When Y5AsSb4 (I4/mmm) is calculated with PBEsol, the bulk modulus B is 68 GPa.